Task: estimate the r2SCAN meta-GGA result for YPt2Au3 (space group P-62m).
Answer: V/N 18.9 Å^3/atom

Task: estimate the r2SCANh result for CaW₂O₆ (space group Pnma).
Answer: V/N 12.4 Å^3/atom

Q: What does r2SCAN+rVV10 give for La₃ScS₆ (space group R3̄)?
A: The V/N is 27.4 Å^3/atom.

Task: estimate the r2SCAN meta-GGA result for Zr₂Co₁₂P₇ (space group P6̄).
Answer: V/N 11.4 Å^3/atom